Simulation summary

Q: What does HSE12 give for PdAu in P-6m2, hexagonal?
A: The calculated energy band gap is 0.00 eV.

Q: What does r2SCAN give for Ti4TaCN4 in P3m1, trigonal?
A: The magnetization M is 0.19 μ_B/atom.

Q: What does HSE06+D3(BJ) give for ZrSe2I2 in C2/m (-1% biaxial strain in the (001) plane) (remark: without LO-TO splitting)?
A: The highest-frequency Γ mode without LO–TO splitting is 334 cm^-1.

Q: What does HSE06 give for Zr3TeSe2 in R32, rhombohedral?
A: The mean atomic volume is 21.1 Å³ per atom.

Task: estimate the r2SCAN result for BaCO3 in C2/m, monoclinic.
Answer: E_form -2.44 eV/atom
In the lab, BaCO3 (witherite, Pnma) shows a formation enthalpy of -1216.3 kJ/mol (298 K).

Q: What does r2SCAN+rVV10 give for rhombohedral NbLiO3 in R3c, rhombohedral (-0.5% (0001) biaxial strain)?
A: The calculated direct gap Eg,dir is 4.088 eV.
As measured, unstrained NbLiO3 (R3c) has a smallest direct gap of 4.0 eV (single crystal, 298 K, direct transition).

Task: estimate the r2SCAN result for WVP2 in P-3m1, trigonal.
Answer: mean atomic volume 13.8 Å³ per atom

Q: What does PBEsol give for IrV2C in R-3m, rhombohedral (remark: without LO-TO splitting)?
A: The highest-frequency Γ mode without LO–TO splitting is 741 cm^-1.

Q: What does PET-OMAD-S (machine-learned potential) give for SnCdAsSb in I212121, orthorhombic?
A: The mean atomic volume is 31.0 Å³ per atom.

Q: What does r2SCAN give for AuPt2Y2Ca in I4mm, tetragonal?
A: The calculated density is 10.18 g/cm³, the average nearest-neighbor distance ⟨dNN⟩ is 2.978 Å, the unit cell dimension a is 4.962 Å, the lattice constant c is 21.33 Å, the mean interatomic distance between gold and its 13 nearest neighbouring atoms is 3.226 Å and the mean interatomic distance between platinum and its 13 nearest neighbouring atoms is 3.216 Å.

Task: estimate the MS-PBEl result for CuMoZr2 in P4/mmm, tetragonal (in the Zr2MoAu lattice).
Answer: density of states within about 0.2 eV of the Fermi energy 0.945 states/eV per atom and average vF 3.577 10⁵ m/s

Q: What does PBEsol give for GaNb2PbSb2 in P-4m2, tetragonal?
A: The lowest zone-center optical phonon frequency (negative if imaginary) is 76.85 cm^-1.

Task: estimate the r2SCAN result for Cr3N2 in R-3m.
Answer: lowest zone-center optical phonon frequency (negative if imaginary) 160.6 cm^-1

Q: What does PET-OMAD-S (machine-learned potential) give for Mg2PbS3 in P-3m1 (remark: without LO-TO splitting)?
A: The highest-frequency Γ mode without LO–TO splitting is 341 cm^-1.

Task: estimate the HSE06 result for Ga3P2Bi in P3m1, trigonal.
Answer: calculated energy band gap 0.00 eV

Task: estimate the rVV10 result for SnNbS2Se2 in P-3m1, trigonal (+2.4% (0001) biaxial strain).
Answer: mean atomic volume 23.8 Å³ per atom